DFT results

Task: estimate the DFT-HSE06 result for WB2 (R-3m) (remark: without LO-TO splitting).
Answer: highest optical phonon frequency at Γ 929 cm^-1

Task: estimate the rVV10 result for dehydroxylated pyrophyllite (Al2Si4O11) (+1.5% biaxial strain in the (001) plane) (remark: without LO-TO splitting).
Answer: highest optical phonon frequency at Γ 1054 cm^-1

Q: What does PET-OMat-S (machine-learned potential) give for TiAuCuZn (F-43m) (remark: without LO-TO splitting)?
A: The highest optical phonon frequency at Γ is 213 cm^-1.

Task: estimate the DFT (LDA) result for TiNBr (R-3m) (on the lattice of ZrNBr) (remark: without LO-TO splitting).
Answer: highest optical phonon frequency at Γ 737 cm^-1

Q: What does PET-OMat-S (machine-learned potential) give for Cu2ZrP2 (P-3m1) (+4.5% uniaxial strain along [0001]) (remark: without LO-TO splitting)?
A: The highest optical phonon frequency at Γ is 316 cm^-1.

Task: estimate the DFT-PBEsol result for Na3As-type Na3P (remark: without LO-TO splitting).
Answer: highest optical phonon frequency at Γ 235 cm^-1

Task: estimate the DFT-PBEsol result for Sc2InSe (R-3m) (remark: without LO-TO splitting).
Answer: highest optical phonon frequency at Γ 278 cm^-1

Task: estimate the PET-OMat-S (machine-learned potential) result for Pb6SSe4Te (P3m1) (remark: without LO-TO splitting).
Answer: highest optical phonon frequency at Γ 190 cm^-1